Ru2Al2Si (I4/mmm, No. 139) by DFT-r2SCAN => formation enthalpy -0.67 eV/atom